Computed values

1. Rb2GeClBr3 (100) [#71], 7.8 Å film: PBEsol ionization potential 4.6 eV
2. Rb2O (11-20) [#166], 8.3 Å film: MGGAC ionization potential 1.8 eV
3. Al2GaAs3 (100) [#36], 12.0 Å film: r2SCAN ionization potential 5.5 eV
4. NbAlO4 (100) [#109], 9.7 Å film: HSE06 ionization potential 8.4 eV
5. PdY2As2 (11-20) [#186], 8.5 Å film: HSE06 (remark: doubtful: this k-mesh is coarse for a metal) ionization potential 4.0 eV
6. TlAuS2 (100) [#127], 3.7 Å film: r2SCAN+SOC ionization potential 5.2 eV
7. Cu3O2F2 (010) [#14], 12.0 Å film: MS-B86bl ionization potential 5.5 eV
8. MgBaS2 (100) [#62], 10.7 Å film: PBEsol ionization potential 5.2 eV
9. KHSe3 [P-1], (001) surface, 12.6 Å film: HSE06 ionization potential 5.3 eV
10. SnBeSb2, (110) film, about 11 Å thick (on the ordered crystal's own axes), with As for the outermost Sb: PBEsol ionization potential 4.7 eV
11. B2CS [I-42d], (110) surface, 7.3 Å film: r2SCAN ionization potential 5.2 eV
12. ordered Mg0.5Hg0.5O (001) [#15], 5.3 Å film: HSE06 ionization potential 6.7 eV
13. Sb2Te3 [#164], sheet, 2 layers: r2SCAN+D3(BJ) ionization potential 4.9 eV
14. ordered In0.25Al0.75As0.75Sb0.25 (010) [#8], 8.3 Å film: HSE06 ionization potential 5.6 eV
15. InSbSe, sheet: PBEsol (remark: doubtful) ionization potential 5.2 eV
16. Ga4NP2As (010) [#8], 9.3 Å film: r2SCAN ionization potential 5.5 eV
17. K2RbH2F (110) [#139], 8.4 Å film: r2SCAN ionization potential 3.8 eV
18. VBaF6 (11-20) [#166], 7.4 Å film: PBEsol ionization potential 5.5 eV
19. KCsS (100) [#129], 15.1 Å film: PBEsol ionization potential 3.0 eV
20. Na2CrF4 [P21/c], (010) surface, 4.7 Å film: r2SCAN+rVV10 ionization potential 3.4 eV
21. Al2GaN3 (10-10) [#157], 14.1 Å film: sX-LDA ionization potential 6.6 eV
22. SnSrRb2Te4 (001) [#121], 11.9 Å film: PBEsol ionization potential 5.1 eV
23. SnBr2 [P-3m1], sheet, 2 layers: HSE06 ionization potential 6.9 eV
24. Tl2GeF6 [P-3m1], (11-20) surface, 11.6 Å film: LDA ionization potential 7.9 eV